{"compound": "rhombohedral barium bismuthate", "system": "selenium substitutional on bismuth (site 2 of 2), substituted fraction x = 1/6", "method": "PBEsol", "density of states within about 0.4 eV of the Fermi level [states/eV per atom]": 0.123}